| Formula | System | Method | Remark | Result |
|---|---|---|---|---|
| amorphous 2:1:3 indium-gallium-zinc oxide | Zn atom (bonded to 5 O; to 4 O without the defect; 2.84 Å from the defect) at interstitial H (charge -1; as a hydroxyl; nearest metals Zn at 2.3 Å, Zn at 2.3 Å, Zn at 2.5 Å, Zn at 2.6 Å and Zn at 2.8 Å) | r²SCAN | not checked against measurements; a learned potential made the glass; metals trap two of the electrons, and in HSE06 such forms are almost never as stable as charge +1; includes a lasting rearrangement of the glass; without the cell's charged background, about 0.2 eV higher per unit of positive charge; with the core hole its sign may differ | initial-state Zn 1s binding energy relative to the average for zinc in the defect-free film 0.01 eV; Zn 1s binding energy shift in the initial-state approximation, relative to the same atom without the defect -0.26 eV |
| reaction Ir(CH2CHCHCH2)(Cp)* → Ir(cyclo[CCHCHCHCH])(CH2CHCHCH2)* + H* on Ir(111) | - | harmonic transition-state theory on r2SCAN+rVV10//rev-vdW-DF2 | the same calculation in rev-vdW-DF2 missed its lab check on barriers; an adsorbate's ring lies on the surface, and has nearly left its metal | log10 of the reverse rate constant in s⁻¹ at 300 °C, per site at unit coverages -20.1 |